Calculated properties

CaYFeNbO6 [P21] by r²SCAN -> E_form -3.0 eV/atom
MgGeB2O6 [R-3] by r²SCAN -> E_form -2.5 eV/atom
SnZr4B2N2 [R3m] by r²SCAN -> magnetization M 0.0 Bohr magnetons per atom
TcMo3Sc17O36 [P1] by r²SCAN -> theoretical band gap E_g 0.3 eV
BiAlZr6Na [P4/nmm] by r²SCAN -> bulk modulus K 60 GPa
RhMnK2H6 [Fm-3m] by r²SCAN -> crystal density 3.49 g/cm^3, energy above the lowest-energy combination of other phases 106 meV per atom, cohesive energy of the solid 2.66 eV/atom, density of states at the Fermi level 0.11 per eV per atom
In2Rh [Fddd] by r²SCAN -> magnetization M 0.0 Bohr magnetons per atom
β-trigermanium tetranitride [P63/m] by HSE -> theoretical E_g^dir 3.62 eV
InPdTe4 [C2/c] by r2SCAN+rVV10 -> E_form -0.3 eV/atom
AlZn2Cu3Pt8Ni2 [P4/mmm] by r²SCAN -> volume 14 Å3/atom
Zr10KO2N9 [P-3m1] by r²SCAN -> E_form -2.1 eV/atom
LiHg10Zn6RuO18 [P1] by r²SCAN -> E_form -0.8 eV/atom
LaGaN [P4/nmm], neutral Ga vacancy by LDA -> change in total cell magnetization due to one vacancy 0.00 Bohr magnetons
Al8Nb3Ti [P4mm] by r²SCAN -> shear modulus 101 GPa, elastic modulus 242 GPa
Ba3PO2N2H [Pnma], carriers: holes by HSE06 with spin-orbit coupling where it matters, at 300 K -> density of states effective mass of holes calculated with the HSE06 hybrid functional 3.91 m_e
Y4Ca5Ge10 [Cmmm] by r²SCAN -> shear modulus 42 GPa, elastic modulus 103 GPa
ZrCu3Gd11SrO24 [P1] by HSE -> theoretical band gap E_g 2.2 eV
Hf4Sc3N8 [C2/m] by r²SCAN -> bulk modulus K 221 GPa
CoGaSn [R-3m] by r²SCAN -> E_form 0.0 eV/atom
IrPb [P63/mmc] by GGA-PBEsol -> crystal density 16.01 g/cm^3, energy above the lowest-energy combination of other phases 303 meV per atom, density of states at the Fermi level 0.48 per eV per atom
IrZn2AgO4 [P-3m1] by r²SCAN -> magnetization M 0.0 Bohr magnetons per atom
MoScGe(10-11) surface [P-62m] by r²SCAN (remark: perhaps lowered by a distortion) -> surface energy σ 1.7 J/m²
GeTe3(11-21) surface [P-3m1] by r2SCAN+rVV10 -> surface energy σ 0.3 J/m²
TiInSc7Mg2Te14Se2 [R3m], Cu interstitial (Cu_i) by r²SCAN (remark: in a cell of 27 atoms) -> relaxation volume Ω_rel of an interstitial copper atom -1.3 Å3
ordered Sr0.25Ca0.75HfO3 [R3] by r²SCAN -> crystal density 7.01 g/cm^3, energy above the lowest-energy combination of other phases 21 meV per atom, cohesive energy of the solid 7.01 eV/atom
In2TeO6 (indium tellurate) [P321] by the study of doping limits (r2SCAN+rVV10, against HSE06's band edges) -> p-type doping limit relative to the valence band maximum 1.47 eV, n-type Fermi-level pinning position below the conduction band edge -1.34 eV
TaNb2WSe8 [Imm2] by vdW-DF-cx -> magnetization M 0.0 Bohr magnetons per atom
LiBiTeI2 [P3m1] by r2SCAN+rVV10 -> magnetization M 0.0 Bohr magnetons per atom
Zn4Sb2Te3 [I41/amd] by r2SCAN+rVV10 -> E_form -0.4 eV/atom
Ca6NiCu5As6 [P-62m] by HSE -> volume 20 Å3/atom
WBS4(001) surface [P1] by r2SCAN+rVV10 -> semi-local DFT electron affinity (EA) 3.93 eV, semilocal ionization energy 5.32 eV
Nb2YC3 [C2/m] by r²SCAN -> bulk modulus K 239 GPa